dissociation of Rh(acac)3* into Rh(acac)2* and acac* on Rh(111) with 5.1 preadsorbed H atoms per nm², 1.57 nm² cell, acac: acetylacetonate by rev-vdW-DF2 (remark: this method missed its lab check on clean surfaces' barriers; DFT didn't follow the whole path; the clean surface's value is doubtful) -> ΔE_TS relative to the clean surface (gas-phase reference for both) 0.27 eV
the reaction NH3* → NH2* + H* on Ru(0001) precovered with 1.9 (EtCp) per nm², 1.59 nm² cell by RPBE//rev-vdW-DF2 (remark: the clean surface's cell may differ in width) -> ΔE_TS relative to the clean surface (gas-phase reference for both) 0.33 eV